Q: What does DFT-HSE06 give for a neutral ruthenium antisite on the platinum site in Al4PtCo2Ru [R-3m] (supercell of 32 atoms)?
A: The density of electronic states g(E) within roughly 0.4 eV on either side of the Fermi level is 0.124 states/eV per atom.

Q: What does DFT-PBEsol give for PtSiS [Pca2_1] (remark: without LO-TO splitting)?
A: The highest optical phonon frequency at Γ is 443 cm-1.

Q: What does DFT-r2SCAN give for the (110) surface of Pt5PdCu4 [P4/mmm] (7.7 Å film) (remark: doubtful)?
A: The density of electronic states g(E) within roughly 0.2 eV on either side of the Fermi level is 0.975 states/eV per atom.

Q: What does rev-vdW-DF2 give for NiPtS4 [P2/m]?
A: The density of electronic states g(E) within roughly 0.2 eV on either side of the Fermi level is 0.378 states/eV per atom.

Q: What does r2SCAN+D3(BJ) give for a nanosheet of BiSbSeTe2 [Cm] (1 layer thick)?
A: The electron affinity (EA) is 4.33 eV.

Q: What does DFT-PBEsol give for the neutral selenium vacancy (site 1 of 3) in Pb6Se5Te [C2/m] (supercell of 36 atoms)?
A: The theoretical energy gap between occupied and unoccupied states is 0.000 eV.

Task: estimate the DFT-HSE06 result for the Mn3Nb2Ta(110) surface [P4/mmm] (6.4 Å thick layer).
Answer: density of electronic states g(E) within roughly 0.2 eV on either side of the Fermi level 0.509 states/eV per atom, spin polarization near EF -20.81 % and max. atomic spin moment ms 3.635 Bohr magnetons

Q: What does r2SCAN+rVV10 give for the W2SrBaO8(100) surface [I-4m2] (3.9 Å thick layer)?
A: The electron affinity (EA) is 2.10 eV.